First-principles data

[DFT (r2SCAN)] HfPdAgAl (space group F-43m, no. 216): interband imaginary permittivity ε″ at 0.5 eV = 14, interband imaginary permittivity ε″ at 0.75 eV = 22, interband imaginary permittivity ε″ at 1 eV = 30, interband imaginary permittivity ε″ at 1.25 eV = 30, interband imaginary permittivity ε″ at 1.5 eV = 25, interband imaginary permittivity ε″ at 2 eV = 12